Computed values

According to r2SCAN, monoclinic Ag2HgHfSTe3 (Cm, monoclinic) has an average Hf-site bond length (4 nearest neighbors) of 2.661 Å.